Calculated properties

With r²SCAN on HSE06 geometries, we obtain for Mn on In's site in bixbyite In2O3 (space group Ia-3) (charge 0, spin 2, on the In site with 6 O at a mean 2.19 Å, about C2 symmetry, nucleus: In with 6 O at 2.14 to 2.25 Å, 3.39 Å from the atom with the most spin, mean of 2 alike) a quadrupolar coupling constant CQ of ¹¹⁵In of -125 MHz and a net spin within the atom's Voronoi cell of 0.003 electrons.

With HSE06, we obtain for a hafnium substitutional on indium paired with an indium monovacancy in monoclinic InGaZnO4 (IGZO) (space group P2/m, monoclinic) (Ga and Zn ordered in rows, charge -1, spin 1/2, on the In site with 6 O at a mean 2.19 Å and the In site with 6 O at a mean 2.19 Å, about C1 symmetry, nucleus: In with 6 O at 2.10 to 2.26 Å, 2.23 Å from the atom with the most spin) a quadrupolar coupling constant CQ of ¹¹⁵In of 160 MHz, a quadrupole asymmetry parameter of 0.50, a net spin within the atom's Voronoi cell of -0.005 electrons, a PAW-sphere s spin population of the atom of -0.003 electrons and a PAW-sphere p spin population of the atom of -0.005 electrons.